Computed values

crystal	symmetry	system	theory	result
tetragonal NbMoW2Ru4Co8	I4mm	-	PBEsol+DMFT	largest lasting moment of a d shell in the paramagnet 0.209 μB; largest instantaneous moment of a d shell 1.766 μB; mass enhancement of the quasiparticles 1.381
monoclinic HfZrTiNi4As3P	Pm	-	PBEsol+DMFT	largest lasting moment of a d shell in the paramagnet 0.103 μB; largest instantaneous moment of a d shell 1.618 μB; mass enhancement of the quasiparticles 1.175
tetragonal Sr3TiFe2O9	P4/mmm	-1.6% uniaxial strain parallel to [110]	PBEsol+DMFT	largest lasting moment of a d shell in the paramagnet 3.732 μB; largest instantaneous moment of a d shell 3.896 μB
triclinic Ni2BrCl3	P1	P1 configuration, 50% heteroatomic pairs	PBEsol+DMFT	largest lasting moment of a d shell in the paramagnet 1.832 μB; largest instantaneous moment of a d shell 1.876 μB
trigonal Pb3MnBi2O9	P-3m1	-	PBEsol+DMFT	largest lasting moment of a d shell in the paramagnet 3.204 μB; largest instantaneous moment of a d shell 3.399 μB